First-principles data

* orthorhombic CsAlH4, mobile electrons: r2SCAN + SOC thermoelectric power at 600 K and a carrier density of 1e+18 cm⁻³ -727 μV/K, thermoelectric power at 600 K and a carrier density of 1e+19 cm⁻³ -529 μV/K, thermoelectric power at 600 K and a carrier density of 1e+20 cm⁻³ -332 μV/K, thermoelectric power at 600 K and a carrier density of 1e+21 cm⁻³ -140 μV/K
* Mg2InVN4 (No. 31), mobile electrons: r2SCAN + SOC thermoelectric power at 600 K and a carrier density of 1e+18 cm⁻³ -812 μV/K, thermoelectric power at 600 K and a carrier density of 1e+19 cm⁻³ -614 μV/K, thermoelectric power at 600 K and a carrier density of 1e+20 cm⁻³ -415 μV/K, thermoelectric power at 600 K and a carrier density of 1e+21 cm⁻³ -217 μV/K
* Ba2SrMoO6 (No. 87), p-type carriers: HSE06 + SOC thermoelectric power at 600 K and a carrier density of 1e+18 cm⁻³ 846 μV/K, thermoelectric power at 600 K and a carrier density of 1e+19 cm⁻³ 648 μV/K, thermoelectric power at 600 K and a carrier density of 1e+20 cm⁻³ 450 μV/K, thermoelectric power at 600 K and a carrier density of 1e+21 cm⁻³ 250 μV/K
* KNOF2 (No. 62), mobile electrons: HSE06 + SOC (remark: The electrons are so heavy that they may hop rather than move in bands, which the calculation assumes) thermoelectric power at 600 K and a carrier density of 1e+18 cm⁻³ -809 μV/K, thermoelectric power at 600 K and a carrier density of 1e+19 cm⁻³ -611 μV/K, thermoelectric power at 600 K and a carrier density of 1e+20 cm⁻³ -412 μV/K, thermoelectric power at 600 K and a carrier density of 1e+21 cm⁻³ -214 μV/K
* BaI2 (P-62m), holes: HSE06 + SOC thermoelectric power at 600 K and a carrier density of 1e+18 cm⁻³ 682 μV/K, thermoelectric power at 600 K and a carrier density of 1e+19 cm⁻³ 484 μV/K, thermoelectric power at 600 K and a carrier density of 1e+20 cm⁻³ 288 μV/K, thermoelectric power at 600 K and a carrier density of 1e+21 cm⁻³ 102 μV/K
* Ag3BiCd2O6 (No. 12), mobile electrons: r2SCAN + SOC (remark: The undoped crystal's own electrons and holes change the coefficient by 10 μV/K or more up to 10¹⁹ per cm³ at 300 K, up to 10²⁰ at 600 K and up to 10²⁰ at 900 K, and the second set's often at heavier doping and lower temperature too. Those values, of which some even have their sign reversed, hang on the overlap, and on giving electrons and holes the same relaxation time. r2SCAN can close a real gap. HSE06 gives these bands a gap of 0.76 eV) thermoelectric power at 600 K and a carrier density of 1e+18 cm⁻³ -4 μV/K, thermoelectric power at 600 K and a carrier density of 1e+19 cm⁻³ -9 μV/K, thermoelectric power at 600 K and a carrier density of 1e+20 cm⁻³ -45 μV/K
* CuAu-ordered InGaP2 (P-4m2), holes: HSE06 + SOC thermoelectric power at 600 K and a carrier density of 1e+18 cm⁻³ 586 μV/K, thermoelectric power at 600 K and a carrier density of 1e+19 cm⁻³ 390 μV/K, thermoelectric power at 600 K and a carrier density of 1e+20 cm⁻³ 212 μV/K, thermoelectric power at 600 K and a carrier density of 1e+21 cm⁻³ 83 μV/K
* BaYCuTe2S (No. 63), p-type carriers: r2SCAN + SOC (remark: The undoped crystal's own electrons and holes change the coefficient by 10 μV/K or more up to 10¹⁹ per cm³ at 900 K, and the second set's often at heavier doping and lower temperature too. Those values hang on the gap, and on giving electrons and holes the same relaxation time. r2SCAN usually makes a gap too narrow. HSE06 gives these bands a gap of 1.06 eV) thermoelectric power at 600 K and a carrier density of 1e+18 cm⁻³ 544 μV/K, thermoelectric power at 600 K and a carrier density of 1e+19 cm⁻³ 354 μV/K, thermoelectric power at 600 K and a carrier density of 1e+20 cm⁻³ 184 μV/K, thermoelectric power at 600 K and a carrier density of 1e+21 cm⁻³ 72 μV/K
* BiCuSnS4 (No. 74), mobile electrons: HSE06 + SOC thermoelectric power at 600 K and a carrier density of 1e+18 cm⁻³ -176 μV/K, thermoelectric power at 600 K and a carrier density of 1e+19 cm⁻³ -205 μV/K, thermoelectric power at 600 K and a carrier density of 1e+20 cm⁻³ -105 μV/K
* orthorhombic CsPbBr3, mobile electrons: r2SCAN + SOC thermoelectric power at 600 K and a carrier density of 1e+18 cm⁻³ -628 μV/K, thermoelectric power at 600 K and a carrier density of 1e+19 cm⁻³ -430 μV/K, thermoelectric power at 600 K and a carrier density of 1e+20 cm⁻³ -234 μV/K, thermoelectric power at 600 K and a carrier density of 1e+21 cm⁻³ -67 μV/K
* AgIn3P2Se2 (P-4m2), holes: r2SCAN + SOC (remark: The undoped crystal's own electrons and holes change the coefficient by 10 μV/K or more up to 10¹⁸ per cm³ at 600 K and up to 10¹⁹ at 900 K, and the second set's often at heavier doping and lower temperature too. Those values, of which some even have their sign reversed, hang on the gap, and on giving electrons and holes the same relaxation time. r2SCAN usually makes a gap too narrow. HSE06 gives these bands a gap of 0.92 eV) thermoelectric power at 600 K and a carrier density of 1e+18 cm⁻³ 322 μV/K, thermoelectric power at 600 K and a carrier density of 1e+19 cm⁻³ 472 μV/K, thermoelectric power at 600 K and a carrier density of 1e+20 cm⁻³ 287 μV/K, thermoelectric power at 600 K and a carrier density of 1e+21 cm⁻³ 124 μV/K
* elpasolite K2NaScF6 (No. 225), p-type carriers: r2SCAN + SOC (remark: The holes are so heavy that they may hop rather than move in bands, which the calculation assumes) thermoelectric power at 600 K and a carrier density of 1e+18 cm⁻³ 872 μV/K, thermoelectric power at 600 K and a carrier density of 1e+19 cm⁻³ 674 μV/K, thermoelectric power at 600 K and a carrier density of 1e+20 cm⁻³ 475 μV/K, thermoelectric power at 600 K and a carrier density of 1e+21 cm⁻³ 276 μV/K
* La2N2S (C2/c), holes: r2SCAN + SOC (remark: The undoped crystal's own electrons and holes change the coefficient by 10 μV/K or more up to 10¹⁹ per cm³ at 900 K, and the second set's often at heavier doping and lower temperature too. Those values hang on the gap, and on giving electrons and holes the same relaxation time. r2SCAN usually makes a gap too narrow. HSE06 gives these bands a gap of 1.26 eV) thermoelectric power at 600 K and a carrier density of 1e+18 cm⁻³ 694 μV/K, thermoelectric power at 600 K and a carrier density of 1e+19 cm⁻³ 504 μV/K, thermoelectric power at 600 K and a carrier density of 1e+20 cm⁻³ 308 μV/K, thermoelectric power at 600 K and a carrier density of 1e+21 cm⁻³ 127 μV/K
* triclinic CaGe2O5, mobile electrons: r2SCAN + SOC thermoelectric power at 600 K and a carrier density of 1e+18 cm⁻³ -452 μV/K, thermoelectric power at 600 K and a carrier density of 1e+19 cm⁻³ -259 μV/K, thermoelectric power at 600 K and a carrier density of 1e+20 cm⁻³ -97 μV/K
* Ba2Ag2HfSe5 (C2/m), electrons: HSE06 + SOC thermoelectric power at 600 K and a carrier density of 1e+18 cm⁻³ -538 μV/K, thermoelectric power at 600 K and a carrier density of 1e+19 cm⁻³ -341 μV/K, thermoelectric power at 600 K and a carrier density of 1e+20 cm⁻³ -159 μV/K, thermoelectric power at 600 K and a carrier density of 1e+21 cm⁻³ -31 μV/K
* ScNbNi2Sn2 (No. 160), mobile electrons: r2SCAN + SOC (remark: The undoped crystal's own electrons and holes change the coefficient by 10 μV/K or more up to 10¹⁹ per cm³ at 600 K and up to 10²⁰ at 900 K, and the second set's often at heavier doping and lower temperature too. Those values hang on the gap, and on giving electrons and holes the same relaxation time. HSE06 gives these bands a gap of 0.60 eV) thermoelectric power at 600 K and a carrier density of 1e+18 cm⁻³ -285 μV/K, thermoelectric power at 600 K and a carrier density of 1e+19 cm⁻³ -468 μV/K, thermoelectric power at 600 K and a carrier density of 1e+20 cm⁻³ -306 μV/K, thermoelectric power at 600 K and a carrier density of 1e+21 cm⁻³ -123 μV/K
* RhBr3 (C2/m), electrons: HSE06 + SOC thermoelectric power at 600 K and a carrier density of 1e+18 cm⁻³ -756 μV/K, thermoelectric power at 600 K and a carrier density of 1e+19 cm⁻³ -558 μV/K, thermoelectric power at 600 K and a carrier density of 1e+20 cm⁻³ -363 μV/K, thermoelectric power at 600 K and a carrier density of 1e+21 cm⁻³ -187 μV/K
* AgBi2Se3Cl (No. 11), mobile electrons: r2SCAN + SOC (remark: The undoped crystal's own electrons and holes change the coefficient by 10 μV/K or more up to 10¹⁸ per cm³ at 600 K and up to 10¹⁹ at 900 K, and the second set's often at heavier doping and lower temperature too. Those values, of which some even have their sign reversed, hang on the gap, and on giving electrons and holes the same relaxation time. r2SCAN usually makes a gap too narrow. HSE06 gives these bands a gap of 0.81 eV) thermoelectric power at 600 K and a carrier density of 1e+18 cm⁻³ -307 μV/K, thermoelectric power at 600 K and a carrier density of 1e+19 cm⁻³ -340 μV/K, thermoelectric power at 600 K and a carrier density of 1e+20 cm⁻³ -184 μV/K, thermoelectric power at 600 K and a carrier density of 1e+21 cm⁻³ -54 μV/K
* Ag3NbS4 (P-43m), electrons: r2SCAN + SOC thermoelectric power at 600 K and a carrier density of 1e+18 cm⁻³ -719 μV/K, thermoelectric power at 600 K and a carrier density of 1e+19 cm⁻³ -521 μV/K, thermoelectric power at 600 K and a carrier density of 1e+20 cm⁻³ -324 μV/K, thermoelectric power at 600 K and a carrier density of 1e+21 cm⁻³ -136 μV/K
* BiSb3S6 (No. 11), p-type carriers: r2SCAN + SOC (remark: The undoped crystal's own electrons and holes change the coefficient by 10 μV/K or more up to 10¹⁹ per cm³ at 900 K, and the second set's often at heavier doping and lower temperature too. Those values hang on the gap, and on giving electrons and holes the same relaxation time. r2SCAN usually makes a gap too narrow. HSE06 gives these bands a gap of 1.24 eV) thermoelectric power at 600 K and a carrier density of 1e+18 cm⁻³ 658 μV/K, thermoelectric power at 600 K and a carrier density of 1e+19 cm⁻³ 462 μV/K, thermoelectric power at 600 K and a carrier density of 1e+20 cm⁻³ 263 μV/K, thermoelectric power at 600 K and a carrier density of 1e+21 cm⁻³ 65 μV/K
* In2Ga3As3S3 (No. 25), p-type carriers: HSE06 + SOC thermoelectric power at 600 K and a carrier density of 1e+18 cm⁻³ 502 μV/K, thermoelectric power at 600 K and a carrier density of 1e+19 cm⁻³ 305 μV/K, thermoelectric power at 600 K and a carrier density of 1e+20 cm⁻³ 127 μV/K, thermoelectric power at 600 K and a carrier density of 1e+21 cm⁻³ 80 μV/K
* SnHPO3 (No. 9), p-type carriers: HSE06 + SOC thermoelectric power at 600 K and a carrier density of 1e+18 cm⁻³ 650 μV/K, thermoelectric power at 600 K and a carrier density of 1e+19 cm⁻³ 452 μV/K, thermoelectric power at 600 K and a carrier density of 1e+20 cm⁻³ 257 μV/K, thermoelectric power at 600 K and a carrier density of 1e+21 cm⁻³ 92 μV/K
* SnTaF7 (No. 11), mobile electrons: HSE06 + SOC thermoelectric power at 600 K and a carrier density of 1e+18 cm⁻³ -755 μV/K, thermoelectric power at 600 K and a carrier density of 1e+19 cm⁻³ -557 μV/K, thermoelectric power at 600 K and a carrier density of 1e+20 cm⁻³ -360 μV/K, thermoelectric power at 600 K and a carrier density of 1e+21 cm⁻³ -174 μV/K
* SrScSi4N7 (No. 186), mobile electrons: r2SCAN + SOC thermoelectric power at 600 K and a carrier density of 1e+18 cm⁻³ -718 μV/K, thermoelectric power at 600 K and a carrier density of 1e+19 cm⁻³ -520 μV/K, thermoelectric power at 600 K and a carrier density of 1e+20 cm⁻³ -328 μV/K, thermoelectric power at 600 K and a carrier density of 1e+21 cm⁻³ -155 μV/K
* Ba2LuBiO6 (No. 148), mobile electrons: HSE06 + SOC thermoelectric power at 600 K and a carrier density of 1e+18 cm⁻³ -461 μV/K, thermoelectric power at 600 K and a carrier density of 1e+19 cm⁻³ -268 μV/K, thermoelectric power at 600 K and a carrier density of 1e+20 cm⁻³ -117 μV/K, thermoelectric power at 600 K and a carrier density of 1e+21 cm⁻³ -68 μV/K
* Cu2WTe4 (I-42m), holes: r2SCAN + SOC (remark: The undoped crystal's own electrons and holes change the coefficient by 10 μV/K or more up to 10¹⁸ per cm³ at 600 K and up to 10¹⁹ at 900 K, and the second set's often at heavier doping and lower temperature too. Those values hang on the gap, and on giving electrons and holes the same relaxation time. r2SCAN usually makes a gap too narrow. HSE06 gives these bands a gap of 0.95 eV) thermoelectric power at 600 K and a carrier density of 1e+18 cm⁻³ 559 μV/K, thermoelectric power at 600 K and a carrier density of 1e+19 cm⁻³ 396 μV/K, thermoelectric power at 600 K and a carrier density of 1e+20 cm⁻³ 210 μV/K, thermoelectric power at 600 K and a carrier density of 1e+21 cm⁻³ 78 μV/K
* GaSnF5 (No. 15), p-type carriers: HSE06 + SOC thermoelectric power at 600 K and a carrier density of 1e+18 cm⁻³ 806 μV/K, thermoelectric power at 600 K and a carrier density of 1e+19 cm⁻³ 607 μV/K, thermoelectric power at 600 K and a carrier density of 1e+20 cm⁻³ 408 μV/K, thermoelectric power at 600 K and a carrier density of 1e+21 cm⁻³ 207 μV/K
* RhAsS (No. 29), mobile electrons: r2SCAN + SOC (remark: The undoped crystal's own electrons and holes change the coefficient by 10 μV/K or more up to 10¹⁸ per cm³ at 900 K, and the second set's often at heavier doping and lower temperature too. Those values hang on the gap, and on giving electrons and holes the same relaxation time. r2SCAN usually makes a gap too narrow. HSE06 gives these bands a gap of 1.83 eV) thermoelectric power at 600 K and a carrier density of 1e+18 cm⁻³ -725 μV/K, thermoelectric power at 600 K and a carrier density of 1e+19 cm⁻³ -528 μV/K, thermoelectric power at 600 K and a carrier density of 1e+20 cm⁻³ -336 μV/K, thermoelectric power at 600 K and a carrier density of 1e+21 cm⁻³ -176 μV/K
* Li2ZrTeO6 (No. 146), p-type carriers: HSE06 + SOC thermoelectric power at 600 K and a carrier density of 1e+18 cm⁻³ 850 μV/K, thermoelectric power at 600 K and a carrier density of 1e+19 cm⁻³ 652 μV/K, thermoelectric power at 600 K and a carrier density of 1e+20 cm⁻³ 454 μV/K, thermoelectric power at 600 K and a carrier density of 1e+21 cm⁻³ 258 μV/K
* PdPt3Se8 (R-3m), electrons: r2SCAN + SOC (remark: The undoped crystal's own electrons and holes change the coefficient by 10 μV/K or more up to 10²⁰ per cm³ at 300 K, up to 10²⁰ at 600 K and up to 10²⁰ at 900 K, and the second set's often at heavier doping and lower temperature too. Those values hang on the overlap, and on giving electrons and holes the same relaxation time. r2SCAN can close a real gap. HSE06 gives these bands a gap of 0.06 eV) thermoelectric power at 600 K and a carrier density of 1e+18 cm⁻³ -33 μV/K, thermoelectric power at 600 K and a carrier density of 1e+19 cm⁻³ -36 μV/K, thermoelectric power at 600 K and a carrier density of 1e+20 cm⁻³ -62 μV/K, thermoelectric power at 600 K and a carrier density of 1e+21 cm⁻³ -55 μV/K
* La3(BO3)S3 (No. 2), p-type carriers: r2SCAN + SOC thermoelectric power at 600 K and a carrier density of 1e+18 cm⁻³ 634 μV/K, thermoelectric power at 600 K and a carrier density of 1e+19 cm⁻³ 437 μV/K, thermoelectric power at 600 K and a carrier density of 1e+20 cm⁻³ 245 μV/K, thermoelectric power at 600 K and a carrier density of 1e+21 cm⁻³ 91 μV/K
* GaH2P3O10·2H2O (No. 13), mobile electrons: HSE06 + SOC thermoelectric power at 600 K and a carrier density of 1e+18 cm⁻³ -496 μV/K, thermoelectric power at 600 K and a carrier density of 1e+19 cm⁻³ -300 μV/K, thermoelectric power at 600 K and a carrier density of 1e+20 cm⁻³ -126 μV/K